Calculated properties

At the r2SCAN+rVV10 level, the reaction O-H* + GaBr3 → O-GaBr2* + HBr (first ligand exchange) on β-phase Ga2O3(010) surface after hydroxylation, with areal densities of 5.8 nm⁻² for terminal OH and 5.8 nm⁻² for bridging OH (1.37 nm² cell) (remark: this method missed its lab check on barriers; a lower path may exist; the saddle may be that of another motion) shows an energy barrier measured from an intermediate of 0.87 eV, an ETS relative to separated reactants of -1.01 eV and a reverse barrier from an intermediate of 0.75 eV.